According to r2SCAN, Sc2In in #189 has a width of the hyperbolic region of 0.10 eV and a mean imaginary dielectric constant ε₂ due to interband transitions at wavelengths of 800 to 2500 nm of 23. According to r2SCAN, TmZn2 in #74 has a width of the hyperbolic region of 0.00 eV and a mean imaginary dielectric constant ε₂ due to interband transitions at wavelengths of 800 to 2500 nm of 41. At the r2SCAN level, Ca3Rh2Sn7 in #65 shows a width of the hyperbolic region of 0.00 eV and a mean imaginary dielectric constant ε₂ due to interband transitions at wavelengths of 800 to 2500 nm of 36. At the r2SCAN level, Sc6MgAg5 in #71 shows a width of the hyperbolic region of 0.00 eV and a mean imaginary dielectric constant ε₂ due to interband transitions at wavelengths of 800 to 2500 nm of 21. At the r2SCAN level, Mo4AlGeC2 in #187 shows a width of the hyperbolic region of 0.00 eV and a mean imaginary dielectric constant ε₂ due to interband transitions at wavelengths of 800 to 2500 nm of 35. At the r2SCAN level, LaMg3Rh4 in #123 shows a width of the hyperbolic region of 0.00 eV and a mean imaginary dielectric constant ε₂ due to interband transitions at wavelengths of 800 to 2500 nm of 35. According to r2SCAN, Y3Mg3Au2Zn in P-62m has a width of the hyperbolic region of 0.00 eV and a mean imaginary dielectric constant ε₂ due to interband transitions at wavelengths of 800 to 2500 nm of 36. According to r²SCAN+rVV10, La6GeAs2Se3 in C2/m has a width of the hyperbolic region of 0.00 eV and a mean imaginary dielectric constant ε₂ due to interband transitions at wavelengths of 800 to 2500 nm of 2.2. At the r2SCAN level, SrNiRhAs2 in P4/nmm shows a width of the hyperbolic region of 0.00 eV and a mean imaginary dielectric constant ε₂ due to interband transitions at wavelengths of 800 to 2500 nm of 29. At the r2SCAN level, Sc3TaRh4 in #123 shows a width of the hyperbolic region of 0.00 eV and a mean imaginary dielectric constant ε₂ due to interband transitions at wavelengths of 800 to 2500 nm of 40. At the r2SCAN level, Sr3Pd4Sn4 in #12 shows a width of the hyperbolic region of 0.00 eV and a mean imaginary dielectric constant ε₂ due to interband transitions at wavelengths of 800 to 2500 nm of 30. At the r2SCAN level, Ca2Pt4Ge3As in #115 shows a width of the hyperbolic region of 0.00 eV and a mean imaginary dielectric constant ε₂ due to interband transitions at wavelengths of 800 to 2500 nm of 38. According to r2SCAN, InGa in #12 has a width of the hyperbolic region of 0.00 eV and a mean imaginary dielectric constant ε₂ due to interband transitions at wavelengths of 800 to 2500 nm of 55. According to r2SCAN, MgSn3 in #139 has a width of the hyperbolic region of 0.00 eV and a mean imaginary dielectric constant ε₂ due to interband transitions at wavelengths of 800 to 2500 nm of 69. According to r2SCAN, Hf2GaN in #166 has a width of the hyperbolic region of 0.00 eV and a mean imaginary dielectric constant ε₂ due to interband transitions at wavelengths of 800 to 2500 nm of 25. According to r2SCAN, Sc6NiAl2 in #189 has a width of the hyperbolic region of 0.00 eV and a mean imaginary dielectric constant ε₂ due to interband transitions at wavelengths of 800 to 2500 nm of 29. At the r2SCAN level, LaMgIn2 in Cmcm shows a width of the hyperbolic region of 0.00 eV and a mean imaginary dielectric constant ε₂ due to interband transitions at wavelengths of 800 to 2500 nm of 33. According to r2SCAN, Ti2NbMo2 in R-3m has a width of the hyperbolic region of 0.00 eV and a mean imaginary dielectric constant ε₂ due to interband transitions at wavelengths of 800 to 2500 nm of 60. At the r2SCAN level, Sr2Pt3CuGa4 in #115 shows a width of the hyperbolic region of 0.00 eV and a mean imaginary dielectric constant ε₂ due to interband transitions at wavelengths of 800 to 2500 nm of 43. According to r²SCAN+rVV10, Y5Bi4Te in #71 has a width of the hyperbolic region of 0.00 eV and a mean imaginary dielectric constant ε₂ due to interband transitions at wavelengths of 800 to 2500 nm of 4.0. At the r2SCAN level, CaAg4Al4 in #87 shows a width of the hyperbolic region of 0.00 eV and a mean imaginary dielectric constant ε₂ due to interband transitions at wavelengths of 800 to 2500 nm of 31. At the r2SCAN level, ScPt2Cu in #47 shows a width of the hyperbolic region of 0.00 eV and a mean imaginary dielectric constant ε₂ due to interband transitions at wavelengths of 800 to 2500 nm of 27. According to r2SCAN, YNi2Ga2 in #139 has a width of the hyperbolic region of 0.00 eV and a mean imaginary dielectric constant ε₂ due to interband transitions at wavelengths of 800 to 2500 nm of 33. According to r2SCAN, Ta5Nb4Rh2 in C2/m has a width of the hyperbolic region of 0.00 eV and a mean imaginary dielectric constant ε₂ due to interband transitions at wavelengths of 800 to 2500 nm of 69. According to r2SCAN, La3AuGa2 in #123 has a width of the hyperbolic region of 0.00 eV and a mean imaginary dielectric constant ε₂ due to interband transitions at wavelengths of 800 to 2500 nm of 38. According to r2SCAN, BaAuZn2 in Cmcm has a width of the hyperbolic region of 0.00 eV and a mean imaginary dielectric constant ε₂ due to interband transitions at wavelengths of 800 to 2500 nm of 37. According to r2SCAN, Sr3Zn4Sn4 in #71 has a width of the hyperbolic region of 0.05 eV and a mean imaginary dielectric constant ε₂ due to interband transitions at wavelengths of 800 to 2500 nm of 24. At the r2SCAN level, Ca2PdAuAs2 in #187 shows a width of the hyperbolic region of 0.36 eV and a mean imaginary dielectric constant ε₂ due to interband transitions at wavelengths of 800 to 2500 nm of 9.8. At the r2SCAN level, YIr5Si2 in #71 shows a width of the hyperbolic region of 0.00 eV and a mean imaginary dielectric constant ε₂ due to interband transitions at wavelengths of 800 to 2500 nm of 36. At the r2SCAN level, SrIrCuAl5 in Imm2 shows a width of the hyperbolic region of 0.00 eV and a mean imaginary dielectric constant ε₂ due to interband transitions at wavelengths of 800 to 2500 nm of 38. At the r²SCAN+rVV10 level, GaBi in #63 shows a width of the hyperbolic region of 0.00 eV and a mean imaginary dielectric constant ε₂ due to interband transitions at wavelengths of 800 to 2500 nm of 45. According to r2SCAN, SrCuZn2 in #166 has a width of the hyperbolic region of 0.00 eV and a mean imaginary dielectric constant ε₂ due to interband transitions at wavelengths of 800 to 2500 nm of 18.